DFT results

Within r2SCAN+rVV10, Ca2BiF (calcium bismuth fluoride) (space group P21/c) is found to have a net spin moment of 0.00 μ_B/atom.
Mn5B3 (manganese boride) (space group I4/mcm) was studied in r2SCAN, where its energy width of the hyperbolic regime equals 0.00 eV, its C* value in CIELAB colour space equals 4, its CIELAB L* equals 80, its CIELAB red–green component equals 0.00, its color coordinate b* equals 4 and its lowest principal plasma energy equals 2.61 eV.
Within r2SCAN, Zn3Ta2O8 (space group C2/c) is found to have a high-frequency dielectric constant of 4.16, a wavenumber of the lowest optical phonon at the Γ point of 68 cm^-1, a maximum zone-center phonon frequency with LO-TO splitting of 823 cm^-1, an ω_min of the polar optical modes of 143 cm^-1 and a Δn(0) of 0.96.
HfMoSi (hafnium molybdenum silicide) (space group Pnma) was studied in vdW-DF-cx, where its formation energy from the elements equals -0.72 eV per atom.
Within r2SCAN, AgZn3GaS5 (silver zinc gallium sulfide) (space group P1) is found to have a G-modulus of 29 GPa and a Young's modulus of 78 GPa.
Within r2SCAN, the (01-11) surface plane of Au2Cd3 intermetallic (space group P-3m1) is found to have a workfunction of 4.10 eV.
V4LiO5F7 (space group P1) was studied in Boltzmann equation in r2SCAN+U, where its wave-like tunneling fraction of the lattice thermal conductivity at room temperature from the Boltzmann transport equation with r2SCAN+U equals 14.00 % and its mean relative phonon linewidth at room temperature (BTE, r2SCAN+U) equals 2.50 %.
Within r2SCAN+rVV10, NaAlTe2 (space group I4/mcm) is found to have a largest principal value of the r2SCAN BTE lattice thermal conductivity tensor at room temperature of 1.98 W/m-K.
Within r2SCAN, La4Ge2I3 (space group P-3m1) is found to have a λ⟨ω²⟩ (r2SCAN) of 45 meV² and a logarithmic average phonon frequency ω_log in r2SCAN of 11.1 meV.
Within r2SCAN, harmonic, PbAl2O7B2 (space group R32) is found to have a r2SCAN frequency of the lowest optical mode at Γ (negative values denote imaginary frequencies) of 34 cm^-1, a highest zone-centre mode frequency from r²SCAN, neglecting LO–TO splitting of 1282 cm^-1, a lowest wavenumber of the cell-doubling phonons calculated with r2SCAN (negative if imaginary) of 14 cm^-1, a r2SCAN most negative phonon frequency (0 if no imaginary modes) of 0 cm^-1, a maximum phonon frequency (r2SCAN) of 1391 cm^-1 and a ⟨ωph⟩ (r2SCAN) of 526 cm^-1.
Within HSE06, Zn2SiTe4 (space group I-4) is found to have a calculated direct band gap of 1.82 eV, a calculated band gap including spin-orbit coupling of 1.46 eV, a ρ of 5.32 g cm⁻³ and an E_compound − E_competing phases of 28 meV/atom.
MgCd2Se3 (space group Imm2) was studied in r2SCAN, where its volume per atom equals 27.9 Å^3/atom.